## orthorhombic NaLiSnTe₂ (Pnma, no. 62)
r2SCAN+rVV10 results
volumetric mass density: 4.64 g/cm3
ΔE vs. competing phases: 49 meV atom⁻¹
crystal binding energy relative to isolated atoms: 3.00 eV atom⁻¹

## trigonal Cu₃Be₈Si (P3m1, no. 156)
DFT (r2SCAN) results
volumetric mass density: 4.47 g/cm3
ΔE vs. competing phases: 103 meV atom⁻¹
crystal binding energy relative to isolated atoms: 3.91 eV atom⁻¹
total DOS at the Fermi energy: 0.17 per eV per atom

## trigonal Sn₅As₆ (P3̄m1, no. 164)
DFT (r2SCAN) results
volumetric mass density: 6.00 g/cm3
ΔE vs. competing phases: 40 meV atom⁻¹
crystal binding energy relative to isolated atoms: 3.08 eV atom⁻¹
total DOS at the Fermi energy: 0.14 per eV per atom

## Li4Zn2InSbS8 (P222)
r2SCAN+rVV10 results
volumetric mass density: 3.21 g/cm3
ΔE vs. competing phases: 15 meV atom⁻¹
crystal binding energy relative to isolated atoms: 3.49 eV atom⁻¹